{"compound": "TiTaSe4", "space_group": "P-3m1, #164", "method": "rev-vdW-DF2", "density of electronic states g(E) within roughly 0.2 eV on either side of the Fermi level [states/eV per atom]": 0.468}
{"compound": "LaTiO2S", "space_group": "P4/mmm, #123", "system": "at 8 GPa", "method": "DFT-PBEsol", "density of electronic states g(E) within roughly 0.2 eV on either side of the Fermi level [states/eV per atom]": 0.357}
{"compound": "FeCoPtNi", "space_group": "Pmmm, #47", "method": "DFT (LDA)", "density of electronic states g(E) within roughly 0.2 eV on either side of the Fermi level [states/eV per atom]": 0.777, "average electron speed at the Fermi level [10⁵ m/s]": 3.557, "near-EF spin polarization [%]": -28.72, "largest local magnetic moment (spin contribution) [Bohr magnetons]": 2.734}
{"compound": "WReO6", "space_group": "P4/mmm, #123", "system": "-0.75% biaxial strain parallel to (001)", "method": "DFT-PBEsol", "density of electronic states g(E) within roughly 0.2 eV on either side of the Fermi level [states/eV per atom]": 0.164}
{"compound": "Zr2Cd", "space_group": "I4/mmm, #139", "method": "DFT-PBE", "density of electronic states g(E) within roughly 0.2 eV on either side of the Fermi level [states/eV per atom]": 0.842, "average electron speed at the Fermi level [10⁵ m/s]": 3.435}
{"compound": "SiSn", "space_group": "P2/c, #13", "method": "DFT-PBEsol", "density of electronic states g(E) within roughly 0.2 eV on either side of the Fermi level [states/eV per atom]": 0.452, "average electron speed at the Fermi level [10⁵ m/s]": 9.341}
{"compound": "L12 Fe3Ga", "method": "DFT-PBE", "density of electronic states g(E) within roughly 0.2 eV on either side of the Fermi level [states/eV per atom]": 0.463, "near-EF spin polarization [%]": -34.55, "largest local magnetic moment (spin contribution) [Bohr magnetons]": 2.400, "measured": "Fe3Ga (Fm-3m): ordered moment 2.18 μB (for Fe, 298 K, site D)"}
{"compound": "B1 ScS", "system": "+0.75% biaxial strain parallel to (110)", "method": "DFT-PBEsol", "density of electronic states g(E) within roughly 0.2 eV on either side of the Fermi level [states/eV per atom]": 0.513, "average electron speed at the Fermi level [10⁵ m/s]": 7.409, "elastic strain energy [meV per atom]": 1.003, "average in-plane stress (σxx + σyy)/2 (tensile > 0) [GPa]": 1.407}
{"compound": "AlB2-type VB2", "space_group": "P6/mmm", "method": "DFT-PBEsol", "density of electronic states g(E) within roughly 0.2 eV on either side of the Fermi level [states/eV per atom]": 0.389, "average electron speed at the Fermi level [10⁵ m/s]": 5.067, "Voigt–Reuss–Hill shear modulus [GPa]": 253.7, "Young's modulus E in the Hill approximation [GPa]": 593.5, "elastic stiffness constant C11 [GPa]": 707.4, "elastic stiffness constant C12 [GPa]": 127.8, "measured": "Young's modulus 510 GPa"}
{"compound": "LaYFe2O6", "space_group": "P4/mmm, #123", "method": "DFT-PBE", "density of electronic states g(E) within roughly 0.2 eV on either side of the Fermi level [states/eV per atom]": 0.496, "near-EF spin polarization [%]": -64.42, "largest local magnetic moment (spin contribution) [Bohr magnetons]": 2.380}
{"compound": "Al", "space_group": "Fm-3m", "system": "at 16 GPa", "method": "revTPSS", "density of electronic states g(E) within roughly 0.2 eV on either side of the Fermi level [states/eV per atom]": 0.339, "average electron speed at the Fermi level [10⁵ m/s]": 14.76}
{"compound": "ε-Ag3Sn", "space_group": "Pmmn, #59", "system": "+2.4% biaxial strain parallel to (001)", "method": "PBE+D3(BJ)", "remark": "doubtful: the k-mesh, or the interpolation on it, may be too coarse", "density of electronic states g(E) within roughly 0.2 eV on either side of the Fermi level [states/eV per atom]": 0.239}
{"compound": "C54 TiSi2", "space_group": "Fddd, #70", "system": "+2% biaxial strain parallel to (001)", "method": "DFT-PBE", "density of electronic states g(E) within roughly 0.2 eV on either side of the Fermi level [states/eV per atom]": 0.353}
{"compound": "shandite-type Ni3Sn2S2", "method": "LAK", "density of electronic states g(E) within roughly 0.2 eV on either side of the Fermi level [states/eV per atom]": 0.386}
{"compound": "Zr2Si", "space_group": "I4/mcm, #140", "method": "PW91", "density of electronic states g(E) within roughly 0.2 eV on either side of the Fermi level [states/eV per atom]": 0.537}
{"compound": "Au3CuSn4", "space_group": "P2/m, #10", "system": "-1.6% biaxial strain parallel to (010)", "method": "DFT-PBE", "density of electronic states g(E) within roughly 0.2 eV on either side of the Fermi level [states/eV per atom]": 0.345, "elastic strain energy [meV per atom]": 3.596, "average in-plane stress (σxx + σyy)/2 (tensile > 0) [GPa]": -1.615}
{"compound": "beta1-NiZn", "system": "-0.8% biaxial strain parallel to (001)", "method": "rSCAN", "density of electronic states g(E) within roughly 0.2 eV on either side of the Fermi level [states/eV per atom]": 0.291, "average electron speed at the Fermi level [10⁵ m/s]": 7.888}
{"compound": "Ba2FeNbO6", "space_group": "P4/mmm, #123", "system": "-1.5% biaxial strain parallel to (001)", "method": "DFT-PBE", "density of electronic states g(E) within roughly 0.2 eV on either side of the Fermi level [states/eV per atom]": 0.232, "near-EF spin polarization [%]": -51.68, "largest local magnetic moment (spin contribution) [Bohr magnetons]": 3.415, "elastic strain energy [meV per atom]": 5.269, "average in-plane stress (σxx + σyy)/2 (tensile > 0) [GPa]": -3.944}
{"compound": "BiRuO3", "space_group": "R3m, #160", "method": "DFT (LDA)", "density of electronic states g(E) within roughly 0.2 eV on either side of the Fermi level [states/eV per atom]": 0.660}
{"compound": "rock-salt YSe", "system": "at 1 GPa", "method": "SCAN", "density of electronic states g(E) within roughly 0.2 eV on either side of the Fermi level [states/eV per atom]": 0.485, "average electron speed at the Fermi level [10⁵ m/s]": 8.697}
{"compound": "NbWS4", "system": "sheet", "method": "DFT-r2SCAN", "density of electronic states g(E) within roughly 0.2 eV on either side of the Fermi level [states/eV per atom]": 0.404}
{"compound": "ZrNb2N3", "space_group": "Immm, #71", "method": "DFT-PBEsol", "density of electronic states g(E) within roughly 0.2 eV on either side of the Fermi level [states/eV per atom]": 0.385}
{"compound": "InGa2BAs4", "space_group": "P3m1, #156", "method": "DFT-r2SCAN", "density of electronic states g(E) within roughly 0.2 eV on either side of the Fermi level [states/eV per atom]": 0.027}
{"compound": "Pb3CGe2", "space_group": "P3m1, #156", "method": "WC", "density of electronic states g(E) within roughly 0.2 eV on either side of the Fermi level [states/eV per atom]": 0.222}
{"compound": "HfZr3C2N2", "space_group": "Cm, #8", "method": "DFT-PBE", "density of electronic states g(E) within roughly 0.2 eV on either side of the Fermi level [states/eV per atom]": 0.257}
{"compound": "SnGeSi2P4", "space_group": "I-4", "method": "DFT-PBE", "density of electronic states g(E) within roughly 0.2 eV on either side of the Fermi level [states/eV per atom]": 0.323}
{"compound": "NbMoN2", "space_group": "P-3m1", "system": "at 10 GPa", "method": "DFT-r2SCAN", "density of electronic states g(E) within roughly 0.2 eV on either side of the Fermi level [states/eV per atom]": 0.380, "average electron speed at the Fermi level [10⁵ m/s]": 6.308}
{"compound": "NiCu2", "space_group": "I4/mmm, #139", "system": "+0.8% biaxial strain parallel to (001)", "method": "DFT-PBE", "remark": "doubtful", "density of electronic states g(E) within roughly 0.2 eV on either side of the Fermi level [states/eV per atom]": 0.669}
{"compound": "anti-NiAs-type NbN", "system": "-3% biaxial strain parallel to (10-10)", "method": "DFT-PBE", "density of electronic states g(E) within roughly 0.2 eV on either side of the Fermi level [states/eV per atom]": 0.201, "average electron speed at the Fermi level [10⁵ m/s]": 5.275}
{"compound": "RuNiAl2", "space_group": "P4/mmm, #123", "system": "sheared by +4.5% between the [100] and [001] axes", "method": "LAK", "density of electronic states g(E) within roughly 0.2 eV on either side of the Fermi level [states/eV per atom]": 0.324, "average electron speed at the Fermi level [10⁵ m/s]": 5.550, "elastic strain energy [meV per atom]": 9.213, "shear stress σs [GPa]": 5.133}
{"compound": "GdPd3", "space_group": "Pm-3m, #221", "method": "DFT-PBE", "remark": "doubtful", "density of electronic states g(E) within roughly 0.2 eV on either side of the Fermi level [states/eV per atom]": 0.412, "near-EF spin polarization [%]": 0.00}
{"compound": "PtCu4Al5", "space_group": "C2/m, #12", "method": "DFT-PBE", "density of electronic states g(E) within roughly 0.2 eV on either side of the Fermi level [states/eV per atom]": 0.237}